DFT results

Calculations on Bi2CdO6 (space group P321) with DFT-r2SCAN yield a band-gap shift per unit pressure of 23.6 meV/GPa, a calculated derivative of the band gap with respect to ln V of -2.82 eV, a calculated hydrostatic deformation potential of the lowest direct gap (dE/d ln V) of -3.24 eV and a bulk modulus B of 120 GPa.

Calculations on CaCuF6 (space group P-1) with DFT-r2SCAN yield a band-gap shift per unit pressure of 43.3 meV/GPa, a calculated derivative of the band gap with respect to ln V of -1.56 eV, a calculated hydrostatic deformation potential of the lowest direct gap (dE/d ln V) of -1.23 eV, a logarithmic derivative of the magnetic moment with respect to volume of 0.62 and a bulk modulus B of 36.0 GPa.

With DFT-r2SCAN, we obtain for Ge(SO4)2 (space group R3) a band-gap shift per unit pressure of 138 meV/GPa, a calculated derivative of the band gap with respect to ln V of -9.14 eV, a calculated hydrostatic deformation potential of the lowest direct gap (dE/d ln V) of -9.20 eV and a bulk modulus B of 66.1 GPa.

With r2SCAN+U, we obtain for MgFeCr4O8 (space group Cm) a band-gap shift per unit pressure of -1.3 meV/GPa, a calculated derivative of the band gap with respect to ln V of 0.24 eV, a calculated hydrostatic deformation potential of the lowest direct gap (dE/d ln V) of 0.22 eV, a logarithmic derivative of the magnetic moment with respect to volume of 0.20 and a bulk modulus B of 190 GPa.